Simulation summary

crystal, symmetry, case, theory, remark, computed VBM–CBM gap [eV]
ruthenium diboride, -, "slab cut parallel to the (110) plane, about 7 Å thick, with Al for the outermost B", HSE06, -, 0.00
cubic TiIrCoSi, "F-43m, cubic", "(110)-oriented surface, 10.4 Å film", PBEsol, not the ground state, 0.00
hexagonal Rb3OI, "P6_3/mmc, hexagonal", "(11-20)-oriented surface, 11.6 Å film", HSE06, -, 1.42
Heusler YCu2In, Fm-3m, "(110) surface, 6.9 Å film", HSE06, -, 0.00
trigonal Cs3F2Cl, "P-3m1, trigonal", "(10-10)-oriented surface, 3.8 Å film", HISS, -, 6.07
cubic Sc6Sn2N, "Fm-3m, cubic", -, PBEsol, -, 0.00
monoclinic ordered Hf0.75Zr0.25PdGe, "Pm, monoclinic", -, HSE06, -, 0.00
cubic lithium sulfide, -, "(110)-oriented surface, 4.0 Å film", vdW-DF, -, 3.71
tetragonal Ni7Ge2Si, "I4/mmm, tetragonal", "(100)-oriented surface, 5.4 Å film", HSE06, -, 0.00
rhombohedral MgVN2, "R-3m, rhombohedral", "(10-10)-oriented surface, 5.8 Å film", HISS, -, 0.00
TlFeS2, C2/m, -, mBEEF, not the ground state; doubtful, 0.00
tetragonal Ti2Rh3, "I4/mmm, tetragonal", "(001)-oriented surface, 22.4 Å film", HSE06, -, 0.00
tetragonal VRu3Si2, "P4/mmm, tetragonal", "(110)-oriented surface, 8.2 Å film", rMS-RPBEl, -, 0.00
orthorhombic NbCoP, "Pnma, orthorhombic", "(100)-oriented surface, 6.1 Å film", HSEsol, -, 0.00
orthorhombic calcium orthogermanate, "Fddd, orthorhombic", -, HSE06, -, 5.40
NiSnBi, R-3m, -, r2SCAN, -, 0.00
triclinic PdCu4Ni2, "P-1, triclinic", -, HSE06, -, 0.00
monoclinic Co8CN3, "C2/m, monoclinic", -, PBEsol, -, 0.00
TiZn, P4/mmm, "(101) surface, 4.5 Å film", LDA, -, 0.00
OsAl2, I4/mmm, "(110) surface, 8.9 Å film", PBEsol, -, 0.00
monoclinic MnFeS3, "P2_1/m, monoclinic", "(010)-oriented surface, 8.1 Å film", HSEsol, -, 0.00
tetragonal Ba3LaIn4, "P4/mmm, tetragonal", -, HSEsol, -, 0.00
HfGe, -, "slab cut parallel to the (001) plane, about 10 Å thick, with Ni for the outermost Ge", r2SCAN, -, 0.00
trigonal Ni2Zn2Ge, "P-3m1, trigonal", "(10-10)-oriented surface, 10.2 Å film", LDA, -, 0.00
Heusler ScPd2Al, Fm-3m, "(110) surface, 8.9 Å film", r2SCAN, -, 0.00
cubic potassium hexafluorogermanate, "Fm-3m, cubic", -, HSE06, -, 8.73
hexagonal Mg3Y3CuZn2, "P-62m, hexagonal", "(10-10)-oriented surface, 6.4 Å film", r²SCAN+SOC, -, 0.00
tetragonal Mg2IrSi2, "P4/mbm, tetragonal", "(100)-oriented surface, 15.5 Å film", WC, -, 0.00
HgSnS, P3m1, "(11-20) surface, 9.9 Å film", LDA, -, 1.03
tetragonal NaLi2AgI4, "I-42m, tetragonal", "(100)-oriented surface, 6.6 Å film", HSE06, -, 3.54
hexagonal ScNbC2, "P6_3/mmc, hexagonal", "(11-20)-oriented surface, 4.8 Å film", HSE06, -, 0.00
orthorhombic Ti6AuGa5, "Immm, orthorhombic", -, HISS, -, 0.00